Formula & Space group & Method & Result \\
\hline
YbAg3Al2 & Cmmm & DFT-r2SCAN & Drude plasma frequency 4.72 eV; √⟨v_F²⟩ 5.70 ×10⁵ m/s; figure of merit ρ0λ 13.7 ×10⁻¹⁶ Ω m²; lowest plasma frequency ωp 4.38 eV; highest plasma frequency ωp in any direction 4.96 eV; ρ0λ along the best axis 12.6 ×10⁻¹⁶ Ω m² \\
CsEuS2 & R-3m & r²SCAN+rVV10 & calculated band gap Eg 0.0 eV \\
CaYCuSi3 & Fmmm & DFT-r2SCAN & copper electric field gradient (Vzz) 1.48 ×10²¹ V/m²; asymmetry parameter of the electric field gradient at Cu 0.41; absolute value of the nuclear quadrupole coupling constant of copper 7.85 MHz; highest zero-field quadrupole resonance frequency of the Cu nuclei 4.03 MHz \\
Cs3InO3 & P21/c & r²SCAN+rVV10 & elastic constant C11 52.6 GPa; elastic constant C12 29.9 GPa; elastic constant C13 35.5 GPa; elastic constant C22 44.2 GPa; elastic constant C23 21.4 GPa; elastic constant C33 58.5 GPa \\
CuCd3Br8 & C2/m & r²SCAN+rVV10 & effective mass of holes at 4° to the bc-plane normal 2.4 m_0; hole effective mass along the b axis 4.3 m_0; hole effective mass at 4° from the c axis 4.4 m_0 \\
ScMg2Al & Pmmm & DFT-r2SCAN & shear modulus 33.9 GPa; Young's modulus (Y) 85.4 GPa; ν 0.26; theoretical density 2.44 g/cm^3; K 58.9 GPa; AU 6.8 \\
EuPdP & P63/mmc & DFT-r2SCAN & orbital-resolved DOS at EF for Eu 5d (eV⁻¹ per Eu atom) 0.25; orbital-resolved DOS at EF for Eu 4f (eV⁻¹ per Eu atom) 2.62; orbital-resolved DOS at EF for Pd 4d (eV⁻¹ per Pd atom) 0.34; orbital-resolved DOS at EF for P 3p (eV⁻¹ per P atom) 0.47 \\
YMgIn2 & P4/mmm & DFT-r2SCAN & average interband ε₂ between 800 and 2500 nm 23 \\